## Nb2P5 (Pnma, orthorhombic)
rev-vdW-DF2 results
maximum phonon frequency without LO-TO splitting: 483 cm-1
zero-point vibrational energy: 0.050 eV/atom
vibrational entropy S_vib(298 K), per mol f.u.: 155.3 J/(mol K)

## MoI3 (P63/mcm, hexagonal)
rev-vdW-DF2 results
remark: has imaginary modes; open d shells are described poorly without a U
maximum phonon frequency without LO-TO splitting: 196 cm-1
zero-point vibrational energy: 0.019 eV/atom
vibrational entropy S_vib(298 K), per mol f.u.: 189.2 J/(mol K)

## NiAs-type VP
rev-vdW-DF2 results
maximum phonon frequency without LO-TO splitting: 426 cm-1
zero-point vibrational energy: 0.054 eV/atom
vibrational entropy S_vib(298 K), per mol f.u.: 39.5 J/(mol K)

## Pt3O4 (Pm-3n, cubic)
rev-vdW-DF2 results
remark: open d shells are described poorly without a U
maximum phonon frequency without LO-TO splitting: 656 cm-1
zero-point vibrational energy: 0.063 eV/atom
vibrational entropy S_vib(298 K), per mol f.u.: 168.3 J/(mol K)